Calculated properties

Formula & Symmetry & System & Functional & Remark & Result \\
\hline
barium calcium telluride Ba2CaTe3 & P-3m1 & - & DFT-HSE06 & - & calculated bandgap 2.24 eV \\
SrNiSn3 & I4mm & - & DFT-HSE06 & - & mean density of states in a window of roughly ±0.2 eV centred on EF 0.285 states/eV per atom \\
PdZn2 & Fm-3m & on the lattice of PdAl2 & r²SCAN-L & - & calculated bandgap 0.00 eV \\
Li2SrSnTeSe3 & Cm & - & DFT-PBEsol & - & me* 0.41 m0 \\
intermetallic ScZrGa & P4/nmm & - & DFT-r2SCAN & - & mean density of states in a window of roughly ±0.2 eV centred on EF 0.716 states/eV per atom; isotropically averaged Drude plasma energy 3.195 eV; unscreened plasma energy in the basal plane 3.698 eV; Drude plasma frequency for light polarized along c 1.809 eV; bulk resistivity × MFP, directional mean 18.21 10⁻¹⁶ Ω m²; basal-plane resistivity scaling figure of merit (ρ0λ) 13.77 10⁻¹⁶ Ω m² \\
hafnium molybdenum antimonide Hf2MoSb & P4/mmm & - & PET-OMat-S (machine-learned potential) & - & ΔHf -0.27 eV per atom \\
BaCu2TiS3Se & P1 & - & DFT-r2SCAN & doubtful & mean clamped-ion dielectric constant 7.348; directionally averaged long-wavelength refractive index 2.711 \\
Cd2Zn2S3Te & R3m & -3% biaxial strain in the (0001) plane & HISS+SOC & - & V/N 23.3 Å³ per atom \\